Simulation summary

DFT-PBE gives zircon GdVO4 a calculated energy gap of 2.9 eV.
LAK predicts that Ge2BiSbTe5 in P1, no. 1 (P1-type order, 33% pairs of dissimilar atoms) (remark: doubtful: the gap is so narrow that the bands may be crossed or inverted) has a calculated energy gap of 0.1 eV.
PBE0 predicts that ScBiMn2O6 in R3 (+3.6% uniaxial strain along [0001], other dimensions held) has a calculated energy gap of 1.5 eV.
Measurements on C (diamond, Fd-3m) find a band gap of 5.47 eV (undoped). revPBE predicts that lonsdaleite (C) in P63/mmc, no. 194 has a calculated energy gap of 3.4 eV.
HSEsol gives Pb3CdTe4 in Imma, no. 74 a calculated energy gap of 0.4 eV.
DFT-PBE gives Cu4S3Se in P3m1, no. 156 a calculated energy gap of 0.0 eV.
DFT-PBEsol gives HfTa4C5 in R-3m, no. 166 (+1% biaxial strain parallel to (0001), zero out-of-plane strain) a calculated energy gap of 0.0 eV.
HSE06@PBE gives CsRbPb2Sn2O7 in P3, no. 143 (+3% uniaxial strain parallel to [1-100]) (remark: doubtful: the cells may differ in a second way, such as a distortion that only some of them made, so their differences needn't come from the stated change) a calculated energy gap of 3.8 eV.
DFT-PBE predicts that VPtSi in F-43m, no. 216 (under 16 GPa) has a calculated energy gap of 0.0 eV.
DFT-HSE06 predicts that a sheet of InOCl has a calculated energy gap of 4.0 eV.
HSE06+D3(BJ) predicts that RbNaPb2Cl6 in P4/mmm, no. 123 (under 6 GPa) has a calculated energy gap of 2.0 eV.
LAK predicts that InGaAlSb3 in Imm2, no. 44 has a calculated energy gap of 0.8 eV.